Calculated properties

We ran r²SCAN on Se_P (site 2 of 2) in ordered Na0.5Li0.5FeP [P4mm] (substituted fraction x = 1/8) (remark: doubtful) and found that its density of states N(E) averaged over approximately EF ± 0.4 eV is 0.428 states/eV per atom.

We ran r2SCAN+rVV10 on Pd substituting for Ir (13-fold site) in Ti2Ir6B [P4/mmm] (1 in 24) and found that its density of states N(E) averaged over approximately EF ± 0.4 eV is 0.368 states/eV per atom.

We ran r2SCAN+SOC on a neutral Mg interstitial in Mg2Au3Ag4 [C2/m] (36-atom cell) and found that its density of states N(E) averaged over approximately EF ± 0.4 eV is 0.260 states/eV per atom.

When a neutral Cu vacancy (site 2 of 3) in NiCu5Al6 [Cmmm] (36-atom cell) is calculated with N12, the density of states N(E) averaged over approximately EF ± 0.4 eV is 0.206 states/eV per atom.

We ran TM on V_Ga^{0} in Sr3GaO [Pm-3m] (40-site supercell) and found that its density of states N(E) averaged over approximately EF ± 0.4 eV is 0.586 states/eV per atom.

We ran TM on Y4LuP5 [I4/m] and found that its density of states N(E) averaged over approximately EF ± 0.4 eV is 0.112 states/eV per atom.

When Sb_Ti in Ti2C [I4_1/amd] (substituted fraction x = 1/16) is calculated with HSE06, the density of states N(E) averaged over approximately EF ± 0.4 eV is 0.360 states/eV per atom.

We ran optB88-vdW on Ru6RhAl7 [P4/mmm] and found that its density of states N(E) averaged over approximately EF ± 0.4 eV is 0.686 states/eV per atom.

We ran LDA on ordered In0.8Ga0.2As [I4/m] and found that its density of states N(E) averaged over approximately EF ± 0.4 eV is 0.517 states/eV per atom.

When In_Ag^{0} in La2AgIn3 [P3m1] (36-site supercell) is calculated with PBEsol, the density of states N(E) averaged over approximately EF ± 0.4 eV is 0.481 states/eV per atom.

When CdSn2Se3 [I4/mmm] is calculated with rev-vdW-DF2, the density of states N(E) averaged over approximately EF ± 0.4 eV is 0.147 states/eV per atom.

We ran HSE06 on a neutral Y interstitial in Y5Rh2Pt [Fmmm] (32-atom cell) and found that its density of states N(E) averaged over approximately EF ± 0.4 eV is 0.617 states/eV per atom.

When V_Cu^{0} in Ti2MnPt2CuAl2 [P-4m2] (32-site supercell) is calculated with MVS, the density of states N(E) averaged over approximately EF ± 0.4 eV is 0.466 states/eV per atom.

We ran PBEsol on Ga_V (site 3 of 3) in V3SnO8 [P1] (substituted fraction x = 1/9) (remark: doubtful: it relaxed to a cell whose proportions differ from the given one's by over 8%) and found that its density of states N(E) averaged over approximately EF ± 0.4 eV is 0.342 states/eV per atom, its spin polarization P close to the Fermi level is 74.60 %, its M_tot per cell is 7 Bohr magnetons and its maximum site-projected spin moment is 0.994 Bohr magnetons.

We ran OFR2 on YAu4Zn3 [R-3m] and found that its density of states N(E) averaged over approximately EF ± 0.4 eV is 0.365 states/eV per atom.

We ran LDA on Ag_Cu in Cu2SnTe3 [Cm] (substituted fraction x = 1/10) and found that its density of states N(E) averaged over approximately EF ± 0.4 eV is 0.239 states/eV per atom.